Calculated properties

We ran transition-state theory on rev-vdW-DF2//r²SCAN+rVV10 on the reaction BuPO3H2 → O2P(OH)Bu* + H* (by O-H scission, opening one of the surface's Si-O bonds; BuPO3H2 = butylphosphonic acid) on amorphous SiO2 with a methylated surface, used as a model of SiOCH, having 2.8 Si-CH3 and 1.4 OH per square nanometer (supercell area 1.45 nm², p_gas = 10 Pa) (remark: this method missed its lab check on sticking probabilities; a lower path may exist; one patch of a glass that a learned potential made; the slab may have a lower form; with estimated vibrations) and found that its base-10 logarithm of the unimolecular rate constant from the adsorbed state in s⁻¹ at 250 °C is -3.3. We ran transition-state theory on optB88-vdW//r²SCAN+rVV10 on the reaction O-H* + Hf(NEtMe)4 → O-Hf(NEtMe)3* + HNEtMe (Hf(NEtMe)4 = tetrakis(ethylmethylamido)hafnium) at a full inhibitor layer of acetic acid (bound by AcOH + OH* → C2H3O2* + H2O; 6.7 per nm²), less one molecule per cell, on amorphous HfO2 with 6.7 OH per nm² (1.19 nm² cell, gas at 10 Pa) (remark: not checked against measurements; a surface atom is drawn up, over an unknown barrier; crowded by its periodic images; from a constrained structure, not a true saddle; one patch of a glass that a learned potential made; the true top may be higher; with estimated vibrations) and found that its base-10 logarithm of the unimolecular rate constant from the adsorbed state in s⁻¹ at 250 °C is 4.2. We ran transition-state theory on HSE06-D3(BJ)//r²SCAN+rVV10 on the reaction O-H* + MoO2Cl2 → O-MoO2Cl* + HCl at a full inhibitor layer of butylphosphonic acid (bound by BuPO3H2 + OH* → PC4H10O3* + H2O; 5.4 per nm²), less one molecule per cell, on amorphous Al2O3 with 7.2 OH/nm² (supercell area 1.11 nm², p_gas = 10 Pa) (remark: not checked against measurements; a higher saddle may lie on the way; one patch of a glass that a learned potential made; the reference layer relaxed to a lower form; the slab has a lower form; with estimated vibrations) and found that its base-10 logarithm of the unimolecular rate constant from the adsorbed state in s⁻¹ at 400 °C is 6.5. We ran transition-state theory on optB88-vdW//r²SCAN+rVV10 on the reaction Et2S → C2H5S* + C2H5* (Et2S = diethyl sulfide) on clean ruthenium (0001) surface (supercell area 1.01 nm², p_gas = 10 Pa) (remark: r2SCAN+rVV10 missed its lab check on sticking probabilities; a lower path may exist; with estimated vibrations) and found that its base-10 logarithm of the unimolecular rate constant from the adsorbed state in s⁻¹ at 250 °C is 5.0. We ran transition-state theory on optB88-vdW//r²SCAN+rVV10 on the reaction Mo(CO)6 → MoC6O6(NH2)* (in which the surface's Si-N bond parts, with what it took from the surface in brackets) at a full inhibitor layer of CF3COOH (bound by CF3COOH + NH2* → C2O2F3* + NH3; 3.4 per nm²) on amorphous Si3N4, surface groups: 4.3 NH2/nm² + 4.3 NH/nm² (supercell area 1.16 nm², p_gas = 10 Pa) (remark: not checked against measurements; its edge-sharing tetrahedra may be unusually reactive; one patch of a glass that a learned potential made; the slab has a lower form; with estimated vibrations) and found that its base-10 logarithm of the unimolecular rate constant from the adsorbed state in s⁻¹ at 250 °C is -10.2. We ran transition-state theory on optB88-vdW//r²SCAN+rVV10 on the reaction Mo(CO)6 → Mo(CO)5* + CO* at a full inhibitor layer of N,N-dimethylaniline (bound by PhNMe2 → C8H10N* + ½ H2; 2.0 per nm²), less one molecule per cell, on clean tungsten (110) surface (supercell area 1.48 nm², p_gas = 10 Pa) (remark: not checked against measurements; from a constrained structure, not a true saddle; other bonds change too; with estimated vibrations) and found that its base-10 logarithm of the unimolecular rate constant from the adsorbed state in s⁻¹ at 250 °C is 12.9.